{"compound": "Be3CoSe4", "space_group": "I-42m", "method": "DFT (r2SCAN)", "V/N [Å³ per atom]": 18.3}
{"compound": "Cd2Hf2(CN2)3N2", "space_group": "R-3m, No. 166", "method": "DFT (r2SCAN)", "V/N [Å³ per atom]": 12.7}
{"compound": "cesium indium oxide (Cs2In2O3)", "space_group": "Pnc2, No. 30", "method": "r2SCAN+rVV10", "V/N [Å³ per atom]": 21.9}
{"compound": "potassium barium antimonide (KBaSb)", "space_group": "P6_3/mmc, No. 194", "method": "r2SCAN+rVV10", "V/N [Å³ per atom]": 38.2}
{"compound": "ordered Hf0.5Zr1.5O3S", "space_group": "Pcca, No. 54", "method": "DFT (r2SCAN)", "V/N [Å³ per atom]": 12.4}
{"compound": "Hf7TaNi4", "space_group": "Imma", "method": "DFT (r2SCAN)", "V/N [Å³ per atom]": 17.7}
{"compound": "ScMgCu2 intermetallic", "space_group": "Fm-3m, No. 225", "method": "DFT (r2SCAN)", "V/N [Å³ per atom]": 16.0}
{"compound": "calcium thorium phosphide (Ca2Th4P5)", "space_group": "R-3m, No. 166", "method": "DFT (r2SCAN)", "V/N [Å³ per atom]": 27.5}
{"compound": "technetium manganese silicide (TcMn3Si4)", "space_group": "R3, No. 146", "method": "DFT (r2SCAN)", "V/N [Å³ per atom]": 12.6}
{"compound": "ordered Hf0.75Ti0.25SnO3", "space_group": "R-3, No. 148", "method": "DFT (r2SCAN)", "V/N [Å³ per atom]": 17.5}
{"compound": "platinum zinc hydride (Pt2ZnH)", "space_group": "I-4m2, No. 119", "method": "DFT (r2SCAN)", "V/N [Å³ per atom]": 11.9}
{"compound": "pseudobrookite-type Sc2TiO5", "method": "DFT (r2SCAN)", "V/N [Å³ per atom]": 12.5}